Computed values

DFT (PBEsol) gives Al-site Sn (SnAl) (site 1 of 2) in D022 Al3Nb (on 1 of 27 sublattice sites) an electronic density of states near the Fermi level (within about 0.4 eV) of 0.188 states/eV per atom.

r²SCAN+rVV10 predicts that P3Pd4Sr2 in No. 119 has a formation energy per atom of -0.97 eV per atom.

HISS predicts that the (010) surface of Sr2Bi2O2S3 in C2/m (5.9 Å film) (remark: doubtful) has an ionization potential of 3.99 eV.

BLYP gives Cd3S8Zn5 in No. 8 (remark: doubtful: it includes the strain energy of another functional's geometry) a mixing energy relative to ZnS and CdS in the P63mc structure of 18.51 meV per atom.

SOGGA predicts that the N3ScY2 (11-20) surface in No. 164 (t_film = 10.0 Å) has an electron affinity of 2.43 eV.

PET-OMat-S (machine-learned potential) predicts that Al2CY6 in No. 225 has a K_0 of 57 GPa.

DFT (r2SCAN) predicts that Rb2TeO4 in I4/mmm has a lattice parameter a of 4.008 Å and a c of 14.06 Å.

DFT (r2SCAN) gives Al9NbTi2 in No. 71 a V/N of 15.7 Å³ per atom.

DFT (PBEsol) predicts that zeta-C3V4 has a V/N of 9.5 Å³ per atom.

hybrid DFT (HSE06) predicts that Co2FeGe in Pm-3m has an electronic density of states near the Fermi level (within about 0.4 eV) of 0.122 states/eV per atom and a largest local magnetic moment (spin contribution) of 3.253 μ_B.

DFT (PBEsol) predicts that Mg6La2Ge3 in P-62m (remark: without LO-TO splitting) has a highest-frequency Γ mode without LO–TO splitting of 314 cm^-1.

DFT (r2SCAN) predicts that the IrNb (001) surface in No. 11 (t_film = 14.6 Å) has a work function of 4.00 eV.

DFT (r2SCAN) gives Hf2O12Y4Zr in No. 1 a mixing energy relative to Y4Zr3O12 and Y4Hf3O12 in the P-1 structure of -1.616 meV per atom.

DFT (PBEsol) gives Si-site Sn (SnSi) in C2SiTi3 in No. 194 (on 1 of 8 sublattice sites) an electronic density of states near the Fermi level (within about 0.4 eV) of 0.300 states/eV per atom.

hybrid DFT (HSE06) predicts that Sc substituting for Ti in TiCoPtAl in R3m (1 in 8) has a calculated largest energy gap near the Fermi level of 0.496 eV and a calculated ε(lowest unoccupied) − ε(highest occupied) of 0.000 eV.

DFT-LDA predicts that the AuCoCuSn3 (10-10) surface in No. 164 (t_film = 7.0 Å) has an electronic density of states near the Fermi level (within about 0.2 eV) of 0.667 states/eV per atom.